## AgAu<sub>2</sub>Sc<sub>2</sub>InO<sub>6</sub>(113) surface [C2/m, #12]
r2SCAN results
ionization energy: 5.2 eV

## CaMoS<sub>4</sub> [C2/m, #12]
G0W0@r2SCAN results
computed band gap by G0W0: 2.39 eV

## Hf<sub>2</sub>ZrGe<sub>3</sub>Sb<sub>2</sub>Te [P4/nmm, #129]
r2SCAN+rVV10 results
elongation of the equilibrium shape: 1
flatness of the equilibrium shape: 5.11
share of the equilibrium shape on its main form of face: 72 %
mean surface energy of the equilibrium shape: 0.58 J/m²
formation energy of a 5 nm particle: -0.528 eV per atom
sphericity of the equilibrium shape: 0.61

## tungsten aluminum boride MAB phase(010) surface
the study of adsorption in HSE06+D4 (starting from r2SCAN's structures) results
adsorption energy of H by HSE06+D4: -0.94 eV
adsorption energy of CO by HSE06+D4: -2.54 eV
adsorption energy of H less that of CO by HSE06+D4: 1.59 eV

## Cu<sub>2</sub>Ti<sub>5</sub>O<sub>12</sub> [P-1, #2]
r2SCAN+U+rVV10 results
bulk modulus: 168 GPa

## Sn<sub>3</sub>Ge<sub>20</sub> [Pm-3n, #223]
the study of doping limits (r2SCAN+rVV10, against HSE06's band edges) results
p-type doping limit above the valence-band top: -0.16 eV
n-type doping limit below the conduction-band bottom: -0.17 eV

## YbNiRhAs<sub>2</sub>(112) surface [P4/nmm, #129]
RPBE results
adsorption energy of whole CO2 in RPBE: -0.43 eV

## ZnNiO2 [R-3m]
r2SCAN+U results
largest atomic moment: 1.69 μB
magnetisation: 0.00 T
lead of parallel spins over the best other order: -6 meV per magnetic atom

## PrPt [Pnma], (101) surface
r2SCAN results
work function: 2.4 eV

## Li<sub>5</sub>AlH<sub>2</sub>F<sub>6</sub> [P4<sub>3</sub>32, #212]
r2SCAN results
bulk modulus: 50 GPa

## Sc<sub>2</sub>MoC<sub>2</sub>Cl [P6<sub>3</sub>/mmc, #194]
r2SCAN results
bulk modulus: 137 GPa

## CaMnF<sub>4</sub> [P2<sub>1</sub>/c, #14]
PBEsol results
shear modulus: 30 GPa
Young's modulus: 78 GPa

## smithsonite (zinc carbonate)
G0W0@r2SCAN results
computed excess of the least direct gap over the band gap by G0W0, before the exciton: 0.97 eV

## LiB<sub>22</sub>N<sub>22</sub> [P-1, #2]
r2SCAN+rVV10 results
bulk modulus: 142 GPa

## Mg<sub>2</sub>Hf<sub>3</sub>O<sub>8</sub>(10-10) surface [P6<sub>3</sub>mc, #186]
r2SCAN results
adsorption energy of whole H2 in r2SCAN: -0.19 eV

## Ag<sub>4</sub>(SO<sub>4</sub>)Te [P2<sub>1</sub>3, #198], nitrogen at the oxygen position (NO)
the study of a defect (r2SCAN, against HSE06's band edges) results
defect's formation energy in mid-gap, under the growth that favours it: 3.48 eV

## LaAu<sub>3</sub>O<sub>6</sub> [C2/c, #15], nitrogen at the oxygen position (NO)
r2SCAN, against HSE06's band edges results
defect's donor level, below the conduction-band bottom: 2.63 eV
defect's acceptor level, above the valence-band top: 2.20 eV
defect's deepest level, from the nearer band edge: 0.68 eV
peak energy of the acceptor's emission: 1.88 eV
defect's classical barrier to capture: 2.78 eV

## NaYMnO4 [Pbcm]
HSE06 results
computed least direct gap: 1.86 eV

## Ti<sub>3</sub>W<sub>2</sub>Si<sub>3</sub>C [P6<sub>3</sub>/mcm, #193]
r2SCAN results
net moment: 0.0 μB/atom

## Os<sub>2</sub>As<sub>3</sub>Se [C2/m, #12]
r2SCAN+rVV10 results
density: 10.87 g/cm³
energy above competing phases: 40 meV/atom
cohesive energy: 5.11 eV/atom

## CaY<sub>4</sub>AgAlBi [Fmmm, #69]
r2SCAN results
energy of formation: -0.5 eV/atom

## Li<sub>2</sub>ThGe<sub>2</sub> [P4/nmm, #129]
r2SCAN results
net moment: 0.0 μB/atom

## Ta<sub>2</sub>NbCo<sub>3</sub>Si<sub>3</sub>(001) surface [Pnma, #62], no spin
r2SCAN results
work function: 4.5 eV

## Ta<sub>2</sub>Fe<sub>3</sub>AlSb [R3m, #160]
r2SCAN results
density: 11.01 g/cm³
energy above competing phases: 95 meV/atom
cohesive energy: 5.28 eV/atom

## MgAl<sub>2</sub>GeP<sub>4</sub> [Pmn2<sub>1</sub>, #31]
r2SCAN results
bulk modulus: 81 GPa

## Ti11Hg2Pb2B16 [P-6m2]
r2SCAN results
net moment: 0.0 μB/atom

## MnFe5Al6 [Cmmm], (001) surface
r2SCAN results
surface energy: 2.4 J/m2

## Ag<sub>16</sub>Sn<sub>7</sub>MoSe<sub>8</sub>S<sub>15</sub>Cl [P1, #1]
r2SCAN+rVV10 results
energy of formation: -0.3 eV/atom

## (CO<sub>2</sub>)(TeF<sub>6</sub>) [R-3, #148]
r2SCAN results
electronic permittivity by r2SCAN: 1.95

## Cu<sub>2</sub>BeSiTe<sub>4</sub>(010) surface [Pc, #7]
r2SCAN+rVV10 results
ionization energy: 4.9 eV

## K<sub>3</sub>SrY<sub>2</sub>Sc<sub>6</sub>Ni<sub>6</sub>Bi<sub>7</sub>Se<sub>3</sub> [R3m, #160]
r2SCAN results
density: 6.03 g/cm³
energy above competing phases: 61 meV/atom
cohesive energy: 4.12 eV/atom
states at Fermi level: 0.14 per eV per atom

## Ti<sub>6</sub>Hg<sub>2</sub>O<sub>3</sub> [P-3m1, #164]
r2SCAN results
energy of formation: -1.5 eV/atom